{"compound": "Sr₃In₂P₄", "space_group": "Pnnm", "system": "electron transport", "method": "r2SCAN + spin-orbit coupling", "remark": "The undoped crystal's own electrons and holes change the coefficient by 10 μV/K or more up to 10¹⁸ per cm³ at 900 K, and the second set's often at heavier doping and lower temperature too. Those values hang on the gap, and on giving electrons and holes the same relaxation time. r2SCAN usually makes a gap too narrow. HSE06 gives these bands a gap of 1.33 eV", "highest power factor over relaxation time (with a coefficient of at least 100 microvolt per K, 300 K) [×10¹⁰ W/(m K² s)]": 8.2}